Q: What does r2SCAN meta-GGA give for Ca3Cl4EuF4 (space group P4mm)?
A: The electron band mass is 0.80 m0.

Q: What does r²SCAN+rVV10 give for C18H14N2O5 (space group Cmc21)?
A: The electron band mass is 6.50 m0.

Task: estimate the r2SCAN meta-GGA result for ordered Mg0.5Cd0.5O (space group Pmmn).
Answer: electron band mass 0.27 m0

Q: What does r2SCAN meta-GGA give for AgBaCe2S5 (space group I4/mcm)?
A: The electron band mass is 14.00 m0.

Task: estimate the r2SCAN meta-GGA result for KN4ReTh (space group P2_1/m).
Answer: electron band mass 1.60 m0

Task: estimate the r²SCAN+U result for InMoO6Sr2 (space group I4/mmm).
Answer: electron band mass 2.50 m0

Task: estimate the r²SCAN+rVV10 result for C7H6F2 (space group P2_1/c).
Answer: electron band mass 2.70 m0

Task: estimate the r2SCAN meta-GGA result for Wadsley–Roth Nb12O33W.
Answer: electron band mass 0.97 m0

Task: estimate the r²SCAN+rVV10 result for AsBr3O4Pb3 (space group R3m).
Answer: electron band mass 1.40 m0

Q: What does r²SCAN+rVV10 give for NaP3Th2 (space group Immm)?
A: The electron band mass is 0.36 m0.

Q: What does r2SCAN meta-GGA give for BaGd2O5Pt (space group P4/mbm)?
A: The electron band mass is 1.20 m0.

Task: estimate the r²SCAN+rVV10 result for Br4IPd (space group P-1).
Answer: electron band mass 1.70 m0

Q: What does r²SCAN+rVV10 give for Ba2Ca2BiSbO (space group I4mm)?
A: The electron band mass is 0.20 m0.

Task: estimate the r²SCAN+rVV10 result for C14H12O10Pb2S2 (space group P2_1/c).
Answer: electron band mass 6.20 m0

Q: What does r2SCAN meta-GGA give for CuSSe2SmSr (space group Cmcm)?
A: The electron band mass is 0.57 m0.

Q: What does r²SCAN+rVV10 give for Br2NiS6 (space group P-1)?
A: The electron band mass is 1.50 m0.